When a dilute O solute in Sc4TaC4 (space group R-3m) is calculated with r2SCAN, the relaxation volume of O on the C site is -8.1 Å³.